With HSE06 hybrid DFT, we obtain for MgZnSiS4 in Imma (remark: doubtful: it includes the strain energy of another functional's geometry) a ΔH_mix relative to Mg2SiS4 (Fd-3m) and Zn2SiS4 (Fd-3m) of 1.918 meV per atom.